Q: What does rev-vdW-DF2 give for RhCl(PF₃)₂* → Rh(PF₃)₂* + Cl* on Rh(211) precovered with 7.3 CO/nm² (in-plane cell area 1.78 nm²)?
A: The Rh–Cl distance in the transition state, breaking bond is 2.75 angstrom, the magnitude of the TS imaginary frequency with the slab atoms held fixed is 21 cm⁻¹, the Bader charge on the adsorbate in the transition state (net) is -0.10 e and the ZPVE correction to the forward barrier height is 0.01 eV.